Simulation summary

According to r2SCAN, tetragonal CuYS2 (No. 113) has an energy above the convex hull of 46 meV atom⁻¹, a cohesion energy of 5.04 eV/atom and a theoretical density of 4.38 g cm⁻³.
At the r²SCAN+U+rVV10 level, tetragonal MnTl3Cl7 (No. 127) shows an energy above the convex hull of 103 meV atom⁻¹, a theoretical density of 5.21 g cm⁻³ and a formation enthalpy with spin-orbit coupling of -1.052 eV/atom.